Computed values

Mo2S7SeW2 (Cm, No. 8), Sb_{W} (site 2 of 2), 1 in every 4 substituted; vdW-DF-cx (remark: doubtful); cell spin magnetic moment 0.000 μ_B; maximum spin magnetic moment on a single atom 0.000 μ_B
Ge3N4 (germanium nitride) (P31c, No. 159), S_{N} (site 3 of 4), 1 in every 16 substituted; mBJ; cell spin magnetic moment 1 μ_B; maximum spin magnetic moment on a single atom 0.340 μ_B
ZnCdAl4O8 (F-43m), neutral Cd-on-Al antisite, 28-atom cell; PBE+D3(BJ) (remark: doubtful); cell spin magnetic moment 1 μ_B
Cu2GaInO4 (P-3m1, No. 164), neutral Va_{In}, 32 atoms per supercell; DFT (PBEsol); cell spin magnetic moment 2.999 μ_B; maximum spin magnetic moment on a single atom 0.223 μ_B
Al2Ge2KO8Rb (P3, No. 143), H_{O} (site 3 of 4), 4.17% H doping; DFT (r2SCAN); cell spin magnetic moment 1 μ_B; maximum spin magnetic moment on a single atom 0.297 μ_B
CdZn2O3 (P3m1), neutral Zn vacancy (site 3 of 4), 48-atom cell; PBE+rVV10L (remark: doubtful: the moment doesn't fit the electron count, so bands are partly filled on this k-mesh); cell spin magnetic moment 1.686 μ_B; maximum spin magnetic moment on a single atom 0.263 μ_B
AlLaO6Y2 (R3, No. 146), Sr_{Y} (site 1 of 2), 1 in every 6 substituted; DFT (PBEsol); cell spin magnetic moment 1 μ_B; maximum spin magnetic moment on a single atom 0.119 μ_B
F2INaO2 (Cmcm, No. 63), Cd_{Na}, 1 in every 4 substituted; DFT-LDA (remark: doubtful); cell spin magnetic moment 0.333 μ_B; maximum spin magnetic moment on a single atom 0.112 μ_B